First-principles data

InSc2Na3O6 in C2/m / r²SCAN / E_form: -2.68 eV atom⁻¹
Y2Ag5F12 in C2/m / r²SCAN / E_form: -2.47 eV atom⁻¹
Pu3AsO3 in R-3 / r²SCAN / E_form: -2.79 eV atom⁻¹
IrZn8 in I4/mmm / r²SCAN / E_form: -0.09 eV atom⁻¹